We ran HSEsol on substitutional Cr in fcc Cu (1 in 27) (remark: doubtful) and found that its spin polarization near E$_{F}$ is -11.06 %.
We ran r2SCAN+rVV10 on the (100) surface of VSiSb in P4/nmm (5.3 Å film) and found that its spin polarization near E$_{F}$ is -64.48 % and its largest on-site spin moment is 1.893 μB.
When Mg$_{7}$TiH$_{16}$ in Fm$\bar{3}$m is calculated with mBEEF (remark: doubtful), the spin polarization near E$_{F}$ is -45.15 %.
When a neutral K interstitial in KTiF2Cl2 in P4/mmm (24-atom cell) is calculated with r²SCAN, the spin polarization near E$_{F}$ is 99.82 %, the total spin moment m$_{s}$ of the cell is 5 μB and the largest on-site spin moment is 0.935 μB.